First-principles data

DFT (r2SCAN) run on rhombohedral Ba3Lu4O9 (R32) finished: formation energy per atom = -3.48 eV/atom
r2SCAN+D4 run on tetragonal HfAg3 (P4/nmm) finished: formation energy per atom = -0.01 eV/atom
DFT (r2SCAN) run on orthorhombic V3GaN (Cmcm) finished: formation energy per atom = -0.77 eV/atom
DFT (r2SCAN) run on tetragonal Ca4Sb2Te (I-42d) finished: formation energy per atom = -1.44 eV/atom
r2SCAN+U run on monoclinic CaLaMnTaO6 (Pc) finished: formation energy per atom = -3.27 eV/atom
r2SCAN+rVV10 run on orthorhombic MgGe2Sb2 (Cmcm) finished: formation energy per atom = 0.03 eV/atom
DFT (r2SCAN) run on rhombohedral Sc3Se4 (R-3m) finished: formation energy per atom = -1.87 eV/atom
r2SCAN+rVV10 run on Mg2ZnS3 (Cc) finished: formation energy per atom = -1.41 eV/atom
r2SCAN+rVV10 run on cubic AuSb (Fm-3m) finished: formation energy per atom = -0.01 eV/atom
DFT (r2SCAN) run on monoclinic Ba2FeO4 (P2_1/c) finished: formation energy per atom = -2.44 eV/atom
r2SCAN+rVV10 run on tetragonal MgIn2Te4 (I-4) finished: formation energy per atom = -0.61 eV/atom
DFT (r2SCAN) run on tetragonal Rh2ZnH2 (I4/mmm) finished: formation energy per atom = -0.12 eV/atom
DFT (r2SCAN) run on monoclinic LiMgAg4 (C2/m) finished: formation energy per atom = -0.13 eV/atom
DFT (r2SCAN) run on orthorhombic Y4C5 (Pbam) finished: formation energy per atom = -0.47 eV/atom
DFT (r2SCAN) run on orthorhombic Rb2PdO2 (Immm) finished: formation energy per atom = -1.12 eV/atom
r2SCAN+rVV10 run on trigonal HgSbP (P3m1) finished: formation energy per atom = 0.12 eV/atom